r2SCAN+rVV10 gives a free-standing (100)-oriented anatase TiO2 film (I41/amd, 8 cation layers thick) (oxygen added in peroxide form, 3 O per side in a 72 Å² (2×1) cell) (remark: not checked against measurements) a surface stress f_xx (x along the 7.55 Å cell edge, tensile > 0) of 0.82 N/m, a surface stress f_⊥ (perpendicular to the 7.55 Å cell edge, positive for tension) of 0.11 N/m and a surface shear stress magnitude along the 7.55 Å cell vector of 0.00 N/m.